Simulation summary

Compound, System, Theory, Remark, "Overall barrier to wall passage through the defect, lower-barrier direction [eV]", "Overall activation energy for the domain wall to cross the defect, harder direction [eV]", Energy barrier for moving the defect-free domain wall over the same wall area [eV]
"pair of B and Sc atoms, each substituting for Ga, at the 180° domain wall on the (21-30) plane of wurtzite GaN", "stepped IDB* (a kink each 2½ cells), propagating through movement of those kinks, net defect charge 0, defect coordinates (0.333, 0.667, 0) and (-0.667, -0.333, 0) referred to the cell of the nonpolar parent phase, one defect in each 87 Å² of wall", r2SCAN on r2SCAN+rVV10 geometries, not checked against measurements, 1.471, 1.471, 1.135